We ran rSCAN on tetragonal Ta2ZrC3 [I4/mmm, tetragonal] and found that its computed energy gap is 0.00 eV.
We ran DFT (PBE) on monoclinic Zr4N4SO [Cm, monoclinic] and found that its electron effective mass m* is 0.65 m0.
We ran PET-MAD-S 1.6 (machine-learned potential) on PbSiP2 [P3m1] and found that its lowest optical phonon frequency at Γ (imaginary shown as negative) is 67.00 cm^-1.
When InGaS2 [P-3m1] (+0.75% biaxial strain in the (0001) plane) is calculated with PET-OMAD-S+D3(BJ) (machine-learned potential), the elastic strain energy is 0.888 meV/atom and the average in-plane normal stress (+ tensile, − compressive) is 0.836 GPa.
We ran HSE06@PBE on tetragonal ordered Sn0.5Si0.5O2 [P-421m, tetragonal] and found that its computed energy gap is 3.59 eV.
When hexagonal WMo2VSe8 [P-6m2, hexagonal] ((0001) biaxial strain, ε∥ = +1.5%, ε⊥ = 0) is calculated with DFT (PBE), the total magnetic moment per atom is 0.08 μ_B/atom.
When VO2 [P42/mnm] (on the lattice of SnO2) is calculated with DFT (PBE), the total magnetic moment per atom is 0.33 μ_B/atom.
When Sn3STe2 [P-3m1] is calculated with WC (remark: without LO-TO splitting), the highest optical phonon frequency at Γ is 182 cm^-1.
We ran DFT (PBE) on tetragonal SmPtSi3 [I4mm, tetragonal] ((001) biaxial strain, ε = -1.5%) and found that its computed energy gap is 0.00 eV.
When CoPtSi2 [P4mm] is calculated with DFT (PBEsol), the formation energy from the elements is -0.57 eV atom⁻¹.
When hexagonal Eu4Ag3InAs4 [P-6m2, hexagonal] is calculated with DFT-LDA, the max. atomic spin moment ms is 6.564 Bohr magnetons.
Experiment gives unstrained GaS (P63/mmc) a band gap of 2.5 eV. We ran r2SCAN meta-GGA on 2H-GaS ((0001) biaxial strain, ε = +4.5%) and found that its computed energy gap is 1.10 eV.
When rhombohedral K2Mg3Ga3 [R3m, rhombohedral] is calculated with r2SCAN meta-GGA (remark: doubtful: it includes the strain energy of another functional's geometry), the formation energy from the elements is 0.16 eV atom⁻¹.
We ran RPBE+D3 on rhombohedral ordered In0.5Ga0.5Se0.5Te0.5 [R3m, rhombohedral] and found that its mh* (harmonic average over directions) is 0.154 m0.
We ran PET-OMat-S (machine-learned potential) on monoclinic Fe3CoPt8 [P2/m, monoclinic] (remark: not the ground state) and found that its GH is 88.43 GPa and its Young's modulus (Voigt–Reuss–Hill average) is 229.2 GPa.
When cubic AgSn [Pm-3m, cubic] (lattice parameters set to AgPb values) is calculated with r2SCAN meta-GGA, the DOS near EF (about ±0.2 eV) is 0.352 states/eV per atom and the mean magnitude of the group velocity on the Fermi surface is 12.07 10⁵ m/s.
We ran DFT (PBEsol) on orthorhombic Mn2FePtCu4 [Pmm2, orthorhombic] and found that its DOS near EF (about ±0.2 eV) is 0.599 states/eV per atom, its spin polarisation of the electronic states near the Fermi level is -25.24 % and its max. atomic spin moment ms is 3.517 Bohr magnetons.
Experiment gives unstrained AlSb (zincblende, F-43m) a band gap of 1.65 eV. When cubic AlSb [F-43m, cubic] (lattice parameters set to GaSb values) is calculated with PBE0, the computed energy gap is 2.37 eV.
When rhombohedral SrHf3O6 [R32, rhombohedral] is calculated with DFT (PBEsol), the formation energy from the elements is -3.07 eV atom⁻¹.
When monoclinic TiTaNbN3 [C2/c, monoclinic] is calculated with DFT (PBEsol), the DOS near EF (about ±0.4 eV) is 0.396 states/eV per atom and the energy per atom referenced to the Imm2 atomic arrangement is -5.712 meV/atom.
We ran Stillinger-Weber (force field) on zinc-blende HgSe ((111) biaxial strain, ε = -2.4%) and found that its lowest optical phonon frequency at Γ (imaginary shown as negative) is 220.1 cm^-1.
When a 2D form of SnSSe (lattice parameters set to TiSSe values) is calculated with DFT-LDA (remark: doubtful: the gap is so narrow that the bands may be crossed or inverted), the computed minimum direct band gap is 1.104 eV.
We ran DFT (PBEsol) on SrIn2Ag [P4/mmm] and found that its cell parameter a is 3.530 Å, its unit cell dimension c is 7.917 Å, its crystallographic density Dx is 7.157 g cm⁻³, its ⟨dNN⟩ is 3.081 Å, its smallest first-neighbour distance of strontium is 3.438 Å and its longest Sr–X distance (X = first-shell neighbor) is 3.958 Å.
When orthorhombic CoPtNi [Imm2, orthorhombic] ([100] axis strained uniaxially by +1.5%) is calculated with DFT (PBEsol), the DOS near EF (about ±0.2 eV) is 0.975 states/eV per atom, the mean magnitude of the group velocity on the Fermi surface is 3.143 10⁵ m/s, the spin polarisation of the electronic states near the Fermi level is -61.91 %, the max. atomic spin moment ms is 1.831 Bohr magnetons, the elastic strain energy is 2.820 meV/atom and the axial stress under uniaxial loading (tensile positive) is 4.856 GPa.